First-principles data

Within r2SCAN, hexagonal LaHg₂ (P6/mmm) is found to have a density of states within about 0.2 eV of the Fermi energy of 0.655 states/eV per atom and an average band velocity magnitude at E_F of 5.775 10⁵ m/s.
Within r2SCAN, hexagonal WTaTe₄ (P6̄m2) is found to have a density of states within about 0.2 eV of the Fermi energy of 0.479 states/eV per atom.
Within PBE, Hf3TiN4 (C2/m) (+1.5% biaxial strain in the (010) plane) is found to have a density of states within about 0.2 eV of the Fermi energy of 0.382 states/eV per atom, an energy relative to the unstrained structure of 7.747 meV per atom and a ⟨σ_∥⟩ (tension positive) of 7.171 GPa.
IrCo2 (P-3m1) was studied in LDA, where its density of states within about 0.2 eV of the Fermi energy equals 1.004 states/eV per atom, its spin polarization around the Fermi energy equals -14.89 % and its largest local magnetic moment (spin contribution) equals 1.578 μ_B.
Within RPBE, tetragonal Fe₂Co₃Au₃ (P4̄m2) is found to have a density of states within about 0.2 eV of the Fermi energy of 0.800 states/eV per atom, a spin polarization around the Fermi energy of -63.18 % and a largest local magnetic moment (spin contribution) of 2.964 μ_B.
rhombohedral TiCuAl₂ (R3m) was studied in PBE, where its density of states within about 0.2 eV of the Fermi energy equals 0.605 states/eV per atom, its average band velocity magnitude at E_F equals 3.114 10⁵ m/s, its orientationally averaged unscreened plasma frequency equals 3.979 eV, its ab-plane unscreened plasma frequency equals 4.583 eV, its mean ρ_0 × λ over crystal directions equals 15.17 10⁻¹⁶ Ω m² and its (ρλ)_ab equals 12.19 10⁻¹⁶ Ω m².
Within LDA, rhombohedral Zr₅C₂N₃ (R3̄m) (biaxially strained by +2.4% in the (0001) plane, cell otherwise fixed) is found to have a density of states within about 0.2 eV of the Fermi energy of 0.256 states/eV per atom.
Within PBE, tetragonal MnFePd₆ (P4/mmm) (at the lattice parameters of MnFeNi₆) is found to have a density of states within about 0.2 eV of the Fermi energy of 0.683 states/eV per atom, a spin polarization around the Fermi energy of -8.29 % and a largest local magnetic moment (spin contribution) of 3.403 μ_B.
tetragonal tantalum digermanide (I4/mmm) (uniaxial strain ε = +2% along [100]) was studied in LDA, where its density of states within about 0.2 eV of the Fermi energy equals 0.266 states/eV per atom, its average band velocity magnitude at E_F equals 7.990 10⁵ m/s, its energy relative to the unstrained structure equals 4.044 meV per atom and its σ (uniaxial, tension positive) equals 4.064 GPa.
monoclinic PdNb₂S₃Se₃ (Cm) (uniaxially strained by +1.6% along [010], zero transverse strain) was studied in vdW-DF2, where its density of states within about 0.2 eV of the Fermi energy equals 0.180 states/eV per atom, its energy relative to the unstrained structure equals 2.495 meV per atom and its σ (uniaxial, tension positive) equals 1.981 GPa.
Within PBE, tetragonal SrNi₂As₂ (P4/nmm) is found to have a density of states within about 0.2 eV of the Fermi energy of 0.636 states/eV per atom.
Within PBEsol, cubic TiRuAgAl (F4̄3m) is found to have a density of states within about 0.2 eV of the Fermi energy of 0.746 states/eV per atom and an average band velocity magnitude at E_F of 3.675 10⁵ m/s.
Within AM05, B2 RhFe (Pm-3m) is found to have a density of states within about 0.2 eV of the Fermi energy of 0.921 states/eV per atom, an average band velocity magnitude at E_F of 3.096 10⁵ m/s, a spin polarization around the Fermi energy of -77.04 % and a largest local magnetic moment (spin contribution) of 3.193 μ_B. When it is measured, the ordered moment is 3.2 μB (CsCl type, for Fe, antiferromagnetic phase, neutron diffraction).
monoclinic ordered Si₂.₅Ge₀.₅C₂ (Cm) (+6.75% shear deformation between [100] and [010]) was studied in SCAN, where its density of states within about 0.2 eV of the Fermi energy equals 0.102 states/eV per atom.
Within RPBE, Heusler LiAg₂In is found to have a density of states within about 0.2 eV of the Fermi energy of 0.280 states/eV per atom and an average band velocity magnitude at E_F of 12.42 10⁵ m/s.
Within PBE, orthorhombic FeCoPdCu (Pmmm) is found to have a density of states within about 0.2 eV of the Fermi energy of 0.799 states/eV per atom, an average band velocity magnitude at E_F of 2.966 10⁵ m/s, a spin polarization around the Fermi energy of -60.70 % and a largest local magnetic moment (spin contribution) of 2.938 μ_B.
A 2D sheet of PdTaNbS₆ (in-plane strain: +2%, biaxial) was studied in PBEsol, where its density of states within about 0.2 eV of the Fermi energy equals 0.156 states/eV per atom, its energy relative to the unstrained structure equals 8.138 meV per atom and its average in-plane stress (tensile positive) equals 2.096 N/m.
Zn5Sb (R32) was studied in PBE, where its density of states within about 0.2 eV of the Fermi energy equals 0.284 states/eV per atom.
Within PBE, rhombohedral HfAgTeSe (R3m) (under 8 GPa pressure) is found to have a density of states within about 0.2 eV of the Fermi energy of 0.517 states/eV per atom and an average band velocity magnitude at E_F of 4.901 10⁵ m/s.
Within PBEsol, KYAl2Sb2 (Pmm2) (at 3 GPa) (remark: doubtful) is found to have a density of states within about 0.2 eV of the Fermi energy of 0.349 states/eV per atom.
rhombohedral V₃CN₂ (R32) was studied in LDA, where its density of states within about 0.2 eV of the Fermi energy equals 0.626 states/eV per atom.
orthorhombic Ni₄InGaZn₂ (Pmmm) was studied in PBE, where its density of states within about 0.2 eV of the Fermi energy equals 0.545 states/eV per atom.
Within PBE, tetragonal MgTiCo₆C₂ (P4/mmm) (uniaxial strain ε = -2% along [100]) (remark: doubtful: the average over energy may be far from the value at the Fermi level itself, and can even change the other way) is found to have a density of states within about 0.2 eV of the Fermi energy of 0.446 states/eV per atom.
tetragonal SnCdS₂ (P4/mmm) was studied in r2SCAN, where its density of states within about 0.2 eV of the Fermi energy equals 0.158 states/eV per atom.
face-centered cubic gold was studied in rev-vdW-DF2, where its density of states within about 0.2 eV of the Fermi energy equals 0.286 states/eV per atom, its average band velocity magnitude at E_F equals 13.42 10⁵ m/s, its G_VRH equals 20.50 GPa, its Young's modulus (Voigt–Reuss–Hill average) equals 58.93 GPa, its elastic tensor component C11 equals 171.4 GPa and its elastic tensor component C12 equals 149.0 GPa. When it is measured, the shear modulus is 27.5 GPa, the Young's modulus is 74.5 GPa (polycrystal, cast), the C11 is 186 GPa (fcc, single crystal, 298 K) and the C12 is 163.1 GPa (single crystal, 300 K, adiabatic).
trigonal MgCu₂ZnO₄ (P3m1) was studied in PBEsol, where its density of states within about 0.2 eV of the Fermi energy equals 0.754 states/eV per atom.
Within PBEsol, tetragonal ordered In₀.₇₅Al₀.₂₅ (P4/mmm) is found to have a density of states within about 0.2 eV of the Fermi energy of 0.479 states/eV per atom and an average band velocity magnitude at E_F of 9.865 10⁵ m/s.
Within RPBE, CaHfAg2Sn4 (P4/mmm) (-1.5% uniaxial strain along [110]) is found to have a density of states within about 0.2 eV of the Fermi energy of 0.414 states/eV per atom.
tetragonal AgCo₂Ni (P4mm) was studied in revTPSS, where its density of states within about 0.2 eV of the Fermi energy equals 0.942 states/eV per atom, its average band velocity magnitude at E_F equals 3.087 10⁵ m/s, its spin polarization around the Fermi energy equals -65.49 % and its largest local magnetic moment (spin contribution) equals 1.770 μ_B.
Within LAK, TiCoCuAl (Pmmm) is found to have a density of states within about 0.2 eV of the Fermi energy of 0.700 states/eV per atom and an average band velocity magnitude at E_F of 3.350 10⁵ m/s.
Within PBEsol, CrCo2Al (Fm-3m) (+1.5% biaxial strain in the (111) plane) is found to have a density of states within about 0.2 eV of the Fermi energy of 0.986 states/eV per atom, an average band velocity magnitude at E_F of 1.255 10⁵ m/s, a spin polarization around the Fermi energy of 99.22 %, a largest local magnetic moment (spin contribution) of 1.510 μ_B and a ⟨σ_∥⟩ (tension positive) of 6.780 GPa.
Within LDA, a 2D sheet of vanadium(IV) telluride (+0.75% in-plane uniaxial strain perpendicular to the shortest lattice vector) (remark: doubtful) is found to have a density of states within about 0.2 eV of the Fermi energy of 0.751 states/eV per atom and a spin polarization around the Fermi energy of -17.69 %.